Computed values

α-aluminum oxide, substitutional Y on the Al site neighboring substitutional Y on the Al site, charge +1, spin 1/2, about C1 symmetry, nucleus: Al with 6 O at 1.85 to 1.97 Å, 1.88 Å from the atom with the most spin | HSE06 hybrid DFT (remark: the isotropic part lacks core polarization) | smallest-magnitude principal value of the ²⁷Al hyperfine tensor: -13.0 MHz | principal ²⁷Al hyperfine coupling of second-largest magnitude: -15.1 MHz | principal ²⁷Al hyperfine coupling of largest magnitude: -15.8 MHz
wurtzite aluminum nitride (P6_3mc), substitutional Ca on the Al site neighboring substitutional Sc on the Al site, charge +1, spin 1, about Cs symmetry, nucleus: Al with 4 N at 1.85 to 1.91 Å, 1.91 Å from the atom with the most spin, mean of 2 alike | HSE06 hybrid DFT (remark: the isotropic part lacks core polarization) | smallest-magnitude principal value of the ²⁷Al hyperfine tensor: -13.2 MHz | principal ²⁷Al hyperfine coupling of second-largest magnitude: -14.2 MHz | principal ²⁷Al hyperfine coupling of largest magnitude: -14.5 MHz
C (Fd-3m), Al on C's site next to Mg on C's site, charge +1, spin 1, about C3v symmetry, nucleus: Al with 9 C at 1.78 to 2.11 Å and 1 Mg at 2.12 Å, part of the defect, 3.63 Å from the atom with the most spin | HSE06 hybrid DFT (remark: the isotropic part lacks core polarization) | smallest-magnitude principal value of the ²⁷Al hyperfine tensor: -4.88 MHz | principal ²⁷Al hyperfine coupling of second-largest magnitude: -4.96 MHz | principal ²⁷Al hyperfine coupling of largest magnitude: -4.96 MHz